According to B2GP-PLYP-D3(BJ)//ωB97X-D3(BJ), dissociative electron capture by gaseous IrCl₂Br₂ to give IrClBr₂⁻ and atomic chlorine (remark: not checked against measurements; a ground state's spin is unsure) has a thermochemical threshold energy at 0 K of -0.97 eV. At the B2GP-PLYP-D3(BJ)//ωB97X-D3(BJ) level, the gas-phase dissociative ionization e⁻ + BMe(OiPr) → B(OiPr)⁺ + CH3 + 2 e⁻ (remark: not checked against measurements) shows a thermochemical threshold energy at 0 K of 10.79 eV. According to r2SCAN-D4//ωB97X-D3(BJ), the gas-phase dissociative ionization e⁻ + Se(OEt) → Se⁺ + OEt + 2 e⁻ (remark: not checked against measurements; a structure keeps a stray imaginary mode) has a thermochemical threshold energy at 0 K of 12.11 eV. At the ωB97M-V//ωB97X-D3(BJ) level, dissociative electron capture by gaseous ReF₅ to give ReF₄⁻ and atomic fluorine (remark: not checked against measurements; a ground state's spin is unsure) shows a thermochemical threshold energy at 0 K of 0.91 eV. According to r2SCAN-D4//ωB97X-D3(BJ), the gas-phase dissociative electron attachment e⁻ + HfEtCl3 → HfEtCl2⁻ + Cl (remark: not checked against measurements) has a thermochemical threshold energy at 0 K of 4.60 eV. According to PBE0-D3(BJ)//ωB97X-D3(BJ), dissociative electron attachment to gas-phase NiCl(NH₂) producing NiCl⁻ and NH₂ (remark: not checked against measurements; a ground state's spin is unsure) has a thermochemical threshold energy at 0 K of 1.74 eV. According to B2GP-PLYP-D3(BJ)//ωB97X-D3(BJ), the gas-phase dissociative ionization e⁻ + InMe2(Me-amd) → InMe(Me-amd)⁺ + CH3 + 2 e⁻ (Me-amd: N,N'-dimethylacetamidinato) (remark: not checked against measurements) has a thermochemical threshold energy at 0 K of 8.09 eV. According to B2GP-PLYP-D3(BJ)//ωB97X-D3(BJ), the gas-phase ion-pair formation e⁻ + GeMe3(OH) → GeMe3⁺ + OH⁻ + e⁻ (remark: not checked against measurements) has a thermochemical threshold energy at 0 K of 9.08 eV. According to r2SCAN-D4//ωB97X-D3(BJ), the gas-phase dissociative ionization e⁻ + SnH(OMe) → SnH + OCH3⁺ (rearranged) + 2 e⁻ (remark: not checked against measurements) has a thermochemical threshold energy at 0 K of 10.57 eV. At the r2SCAN-D4//ωB97X-D3(BJ) level, the gas-phase dissociative ionization e⁻ + BEtCl → BEt + Cl⁺ + 2 e⁻ (remark: not checked against measurements) shows a thermochemical threshold energy at 0 K of 17.60 eV. At the PBE0-D3(BJ)//ωB97X-D3(BJ) level, the gas-phase dissociative electron attachment e⁻ + ZnCl(OCH2CF3) → ZnCl⁻ + OCH2CF3 (remark: not checked against measurements) shows a thermochemical threshold energy at 0 K of 1.45 eV. At the ωB97M-V//ωB97X-D3(BJ) level, the gas-phase dissociative ionization e⁻ + BMe2(NHtBu) → BMe(NHtBu) + CH3⁺ + 2 e⁻ (remark: not checked against measurements) shows a thermochemical threshold energy at 0 K of 14.12 eV. At the ωB97M-V//ωB97X-D3(BJ) level, the gas-phase ion-pair formation e⁻ + MgH(OiPr) → MgH⁻ + OiPr⁺ (rearranged) + e⁻ (remark: not checked against measurements) shows a thermochemical threshold energy at 0 K of 8.96 eV. According to B2GP-PLYP-D3(BJ)//ωB97X-D3(BJ), the gas-phase electron-impact dissociative ionization HfCl₃I + e⁻ → I⁺ + HfCl₃ + 2e⁻ (remark: not checked against measurements; includes a large, rough spin-orbit shift) has a thermochemical threshold energy at 0 K of 14.10 eV. At the B2GP-PLYP-D3(BJ)//ωB97X-D3(BJ) level, the gas-phase dissociative ionization e⁻ + InMe2(NHMe) → InMe2 + NHMe⁺ (rearranged) + 2 e⁻ (remark: not checked against measurements) shows a thermochemical threshold energy at 0 K of 8.90 eV. At the ωB97M-V//ωB97X-D3(BJ) level, the gas-phase ion-pair formation e⁻ + AlOCl2 → AlCl2⁺ + O⁻ + e⁻ (remark: not checked against measurements) shows a thermochemical threshold energy at 0 K of 10.91 eV. At the ωB97M-V//ωB97X-D3(BJ) level, the gas-phase dissociative ionization e⁻ + RhCl3 → RhCl2 + Cl⁺ + 2 e⁻ (remark: not checked against measurements; a ground state's spin is unsure) shows a thermochemical threshold energy at 0 K of 14.93 eV. According to PBE0-D3(BJ)//ωB97X-D3(BJ), the gas-phase dissociative ionization e⁻ + SnMe3(tBu) → SnMe3⁺ + tBu + 2 e⁻ (remark: not checked against measurements) has a thermochemical threshold energy at 0 K of 8.71 eV. According to CCSD(T)//ωB97X-D3(BJ), the gas-phase reaction e + TiS → S⁺ + Ti + 2e (remark: not checked against measurements; some of this molecule's thresholds have a large triples correction; a ground state's spin is unsure) has a thermochemical threshold energy at 0 K of 14.81 eV. At the r2SCAN-D4//ωB97X-D3(BJ) level, the gas-phase electron-impact dissociative ionization IrH(CO)₃ + e⁻ → CO⁺ + IrH(CO)₂ + 2e⁻ (remark: not checked against measurements) shows a thermochemical threshold energy at 0 K of 15.99 eV. According to r2SCAN-D4//ωB97X-D3(BJ), the gas-phase electron-impact dissociative ionization e + SiCl₂(SH) → SiCl(SH)⁺ + Cl + 2e (remark: not checked against measurements) has a thermochemical threshold energy at 0 K of 11.92 eV. At the B2GP-PLYP-D3(BJ)//ωB97X-D3(BJ) level, the gas-phase dissociative ionization e⁻ + MoCp(CO)(NO) → Mo(CO)(NO) + Cp⁺ + 2 e⁻ (remark: not checked against measurements; the double hybrid and the other functionals disagree; a ground state's spin is unsure; spin-contaminated) shows a thermochemical threshold energy at 0 K of 13.81 eV. At the B2GP-PLYP-D3(BJ)//ωB97X-D3(BJ) level, the gas-phase electron-impact dissociative ionization IrHCl₃ + e⁻ → H⁺ + IrCl₃ + 2e⁻ (remark: not checked against measurements) shows a thermochemical threshold energy at 0 K of 16.22 eV. According to ωB97M-V//ωB97X-D3(BJ), the gas-phase dissociative ionization e⁻ + BH2Et → BHEt + H⁺ + 2 e⁻ (remark: not checked against measurements) has a thermochemical threshold energy at 0 K of 17.92 eV. At the r2SCAN-D4//ωB97X-D3(BJ) level, the reaction GaO₂(g) + e⁻ → GaO⁺(g) + O⁻(g) + e⁻ (remark: not checked against measurements) shows a thermochemical threshold energy at 0 K of 11.83 eV. At the PBE0-D3(BJ)//ωB97X-D3(BJ) level, the gas-phase ion-pair formation e⁻ + SeH(OiPr) → Se(OiPr)⁺ + H⁻ + e⁻ (remark: not checked against measurements) shows a thermochemical threshold energy at 0 K of 10.58 eV. According to PBE0-D3(BJ)//ωB97X-D3(BJ), the gas-phase dissociative electron attachment e⁻ + GaMe3(NH3) → GaMe2(NH3) + CH3⁻ (remark: not checked against measurements) has a thermochemical threshold energy at 0 K of 3.30 eV. At the B2GP-PLYP-D3(BJ)//ωB97X-D3(BJ) level, the gas-phase ion-pair formation e⁻ + Ca(allyl) → Ca⁺ + allyl⁻ + e⁻ (remark: not checked against measurements) shows a thermochemical threshold energy at 0 K of 7.02 eV. At the B2GP-PLYP-D3(BJ)//ωB97X-D3(BJ) level, the gas-phase electron-impact dissociative ionization MgF(OH) + e⁻ → F⁺ + Mg(OH) + 2e⁻ (remark: not checked against measurements) shows a thermochemical threshold energy at 0 K of 23.35 eV. According to r2SCAN-D4//ωB97X-D3(BJ), the gas-phase dissociative electron attachment e⁻ + BH(OEt) → B(OEt) + H⁻ (remark: not checked against measurements) has a thermochemical threshold energy at 0 K of 1.95 eV. At the PBE0-D3(BJ)//ωB97X-D3(BJ) level, the reaction C₂F₅Br(g) + e⁻ → CF₂BrCF₂⁺(g) + F⁻(g) + e⁻ (parent molecule: bromopentafluoroethane) (remark: not checked against measurements) shows a thermochemical threshold energy at 0 K of 10.62 eV. According to r2SCAN-D4//ωB97X-D3(BJ), dissociative electron attachment to gas-phase RhO(OH)₂ producing RhO(OH)⁻ and OH (remark: not checked against measurements) has a thermochemical threshold energy at 0 K of 1.27 eV.